Computed values

Crystal & Symmetry & System & Theory & Remark & Result \\
\hline
Sc$_{2}$HfTe$_{4}$ & Cmmm & - & LDA & - & D(E) averaged from about 0.2 eV below to about 0.2 eV above E$_{F}$ 0.623 states/eV per atom \\
InCu$_{2}$SiS$_{4}$ & I$\bar{4}$2m & with the lattice vectors of AuCu$_{2}$SiS$_{4}$ & r²SCAN & - & D(E) averaged from about 0.2 eV below to about 0.2 eV above E$_{F}$ 0.237 states/eV per atom \\
MgLu$_{3}$O & Pmmm & - & HSE06 & - & D(E) averaged from about 0.2 eV below to about 0.2 eV above E$_{F}$ 0.464 states/eV per atom; arithmetic mean of the Voigt and Reuss shear moduli 38.28 GPa; Hill-averaged Young's modulus 96.39 GPa; Poisson's ratio ν$_{H}$ in the Hill approximation 0.259; longitudinal wave velocity of the polycrystalline aggregate 3.699 km/s; transverse acoustic velocity v$_{T}$ in polycrystalline form 2.109 km/s \\
Cu$_{2}$In & Cmcm & biaxially strained by +1.5% in the (001) plane & WC & - & D(E) averaged from about 0.2 eV below to about 0.2 eV above E$_{F}$ 0.282 states/eV per atom \\
Co$_{2}$WSi$_{6}$ & C222 & - & GGA-PBEsol & - & D(E) averaged from about 0.2 eV below to about 0.2 eV above E$_{F}$ 0.740 states/eV per atom \\
NbRuMo$_{4}$ & Cmm2 & - & GGA-PBEsol & - & D(E) averaged from about 0.2 eV below to about 0.2 eV above E$_{F}$ 0.998 states/eV per atom; intraband plasma frequency ω$_{p}$ (isotropic average) 5.772 eV; directionally averaged resistivity–mean free path product 7.476 10⁻¹⁶ Ω m² \\
Sc$_{2}$NiAs & Amm2 & - & r2SCAN+rVV10 & - & D(E) averaged from about 0.2 eV below to about 0.2 eV above E$_{F}$ 0.525 states/eV per atom; Fermi-surface average of v$_{F}$ 3.062 10⁵ m/s \\
Mo2PtNi & P4/mmm & - & GGA-PBEsol & doubtful & D(E) averaged from about 0.2 eV below to about 0.2 eV above E$_{F}$ 0.907 states/eV per atom; Fermi-surface average of v$_{F}$ 3.121 10⁵ m/s \\
IrGa$_{2}$ & Immm & - & LDA & - & D(E) averaged from about 0.2 eV below to about 0.2 eV above E$_{F}$ 0.251 states/eV per atom; Fermi-surface average of v$_{F}$ 6.802 10⁵ m/s \\
TiNbAgAl$_{5}$ & P4/mmm & with the lattice vectors of TiNbCuAl$_{5}$ & r²SCAN & - & D(E) averaged from about 0.2 eV below to about 0.2 eV above E$_{F}$ 0.690 states/eV per atom \\
CaYS$_{2}$ & P4/mmm & - & LDA & - & D(E) averaged from about 0.2 eV below to about 0.2 eV above E$_{F}$ 0.274 states/eV per atom; Fermi-surface average of v$_{F}$ 8.273 10⁵ m/s; arithmetic mean of the Voigt and Reuss shear moduli 56.74 GPa; Hill-averaged Young's modulus 140.7 GPa; elastic stiffness constant C$_{11}$ 159.1 GPa; elastic stiffness constant C$_{12}$ 87.58 GPa \\
VAu$_{4}$ & I4/mmm & +3% (001) biaxial strain, out-of-plane dimension fixed & r²SCAN & - & D(E) averaged from about 0.2 eV below to about 0.2 eV above E$_{F}$ 0.666 states/eV per atom; E$_{strained}$ − E$_{unstrained}$ 29.58 meV atom⁻¹; average of the two in-plane principal stresses (tension taken as positive) 8.684 GPa \\
Ga$_{4}$AsBi$_{3}$ & P$\bar{4}$3m & - & PBEsol+D3 & - & D(E) averaged from about 0.2 eV below to about 0.2 eV above E$_{F}$ 0.080 states/eV per atom \\
L12 Pt$_{3}$Sn & Pm$\bar{3}$m & biaxially strained by +0.5% in the (111) plane & GGA-PBEsol & - & D(E) averaged from about 0.2 eV below to about 0.2 eV above E$_{F}$ 0.311 states/eV per atom; Fermi-surface average of v$_{F}$ 3.087 10⁵ m/s; E$_{strained}$ − E$_{unstrained}$ 0.841 meV atom⁻¹; average of the two in-plane principal stresses (tension taken as positive) 1.629 GPa \\
YB$_{2}$ & Cmcm & - & r²SCAN & - & D(E) averaged from about 0.2 eV below to about 0.2 eV above E$_{F}$ 0.413 states/eV per atom; intraband plasma frequency ω$_{p}$ (isotropic average) 4.495 eV; directionally averaged resistivity–mean free path product 13.38 10⁻¹⁶ Ω m² \\
LaIrPt & Imma & - & MS-B86bl & - & D(E) averaged from about 0.2 eV below to about 0.2 eV above E$_{F}$ 0.665 states/eV per atom \\
ZrMoSe$_{2}$Te$_{2}$ & P2/m & - & HSE06 & - & D(E) averaged from about 0.2 eV below to about 0.2 eV above E$_{F}$ 0.295 states/eV per atom; spin polarisation near the Fermi level 37.06 %; largest single-site spin moment (m$_{max}$) 1.512 μ_B \\
Pd$_{2}$AuIn$_{4}$ & C2/m & [010], [001] shear strain component = +1.5% & r²SCAN & - & D(E) averaged from about 0.2 eV below to about 0.2 eV above E$_{F}$ 0.389 states/eV per atom; E$_{strained}$ − E$_{unstrained}$ 0.518 meV atom⁻¹; shearing stress (τ) 0.496 GPa \\
Mg$_{6}$InSn & P$\bar{6}$m2 & - & GGA-PBEsol & - & D(E) averaged from about 0.2 eV below to about 0.2 eV above E$_{F}$ 0.377 states/eV per atom; arithmetic mean of the Voigt and Reuss shear moduli 17.71 GPa; Hill-averaged Young's modulus 46.79 GPa; elastic stiffness constant C$_{11}$ 77.13 GPa; elastic stiffness constant C$_{12}$ 34.18 GPa; elastic stiffness constant C$_{13}$ 23.05 GPa \\
VF$_{2}$Cl$_{2}$ & P2/c & at 4.5 gigapascals & rVV10 & doubtful: two programs disagree under rVV10 & D(E) averaged from about 0.2 eV below to about 0.2 eV above E$_{F}$ 0.657 states/eV per atom \\
TiW$_{2}$C$_{2}$ & Immm & - & GGA-PBEsol & - & D(E) averaged from about 0.2 eV below to about 0.2 eV above E$_{F}$ 0.411 states/eV per atom; arithmetic mean of the Voigt and Reuss shear moduli 157.1 GPa; Hill-averaged Young's modulus 394.9 GPa; intraband plasma frequency ω$_{p}$ (isotropic average) 4.830 eV; directionally averaged resistivity–mean free path product 11.18 10⁻¹⁶ Ω m²; Poisson's ratio ν$_{H}$ in the Hill approximation 0.257 \\
MoPt & P4/nmm & - & MS-PBEl & - & D(E) averaged from about 0.2 eV below to about 0.2 eV above E$_{F}$ 0.572 states/eV per atom; Fermi-surface average of v$_{F}$ 5.655 10⁵ m/s \\
LaScP & I4/mmm & - & M06-SX & - & D(E) averaged from about 0.2 eV below to about 0.2 eV above E$_{F}$ 0.515 states/eV per atom \\
CaCu$_{4}$As$_{2}$ & R$\bar{3}$m & [0001], [1$\bar{1}$00] shear strain component = +2.25% & HISS & - & D(E) averaged from about 0.2 eV below to about 0.2 eV above E$_{F}$ 0.086 states/eV per atom; E$_{strained}$ − E$_{unstrained}$ 0.545 meV atom⁻¹; shearing stress (τ) 0.521 GPa \\
cubic perovskite BaMoO3 & Pm-3m & -3% uniaxial strain along [111], other dimensions held & LAK & - & D(E) averaged from about 0.2 eV below to about 0.2 eV above E$_{F}$ 0.399 states/eV per atom; E$_{strained}$ − E$_{unstrained}$ 12.50 meV atom⁻¹; uniaxial stress (+ tensile, − compressive) -9.706 GPa \\
LaCuO3 & R-3c & -0.5% biaxial strain in the (10-10) plane & LDA & - & D(E) averaged from about 0.2 eV below to about 0.2 eV above E$_{F}$ 0.260 states/eV per atom; E$_{strained}$ − E$_{unstrained}$ 0.429 meV atom⁻¹; average of the two in-plane principal stresses (tension taken as positive) -1.249 GPa \\
δ-Sb$_{2}$Te & - & - & rev-vdW-DF2 & - & D(E) averaged from about 0.2 eV below to about 0.2 eV above E$_{F}$ 0.067 states/eV per atom \\
Ba$_{2}$IrNiO$_{6}$ & Fm$\bar{3}$m & biaxially strained by +3% in the (001) plane & LDA & - & D(E) averaged from about 0.2 eV below to about 0.2 eV above E$_{F}$ 1.375 states/eV per atom; largest single-site spin moment (m$_{max}$) 0.000 μ_B; spin polarisation near the Fermi level 17.97 % \\
BaWF$_{6}$ & Fm$\bar{3}$m & uniaxial strain ε = -2% along [001] & r²SCAN & doubtful: the average over energy may be far from the value at the Fermi level itself, and can even change the other way & D(E) averaged from about 0.2 eV below to about 0.2 eV above E$_{F}$ 1.954 states/eV per atom \\
Zr$_{2}$C & P$\bar{3}$m1 & with the lattice vectors of Ta$_{2}$C & r2SCAN-L & - & D(E) averaged from about 0.2 eV below to about 0.2 eV above E$_{F}$ 0.694 states/eV per atom; Fermi-surface average of v$_{F}$ 3.259 10⁵ m/s \\
MnIrGa & I4mm & - & rev-vdW-DF2 & not the ground state & D(E) averaged from about 0.2 eV below to about 0.2 eV above E$_{F}$ 0.685 states/eV per atom; Fermi-surface average of v$_{F}$ 2.831 10⁵ m/s; spin polarisation near the Fermi level 54.82 %; largest single-site spin moment (m$_{max}$) 1.326 μ_B \\
TaWV$_{2}$C$_{4}$ & P2/m & - & r²SCAN & - & D(E) averaged from about 0.2 eV below to about 0.2 eV above E$_{F}$ 0.442 states/eV per atom \\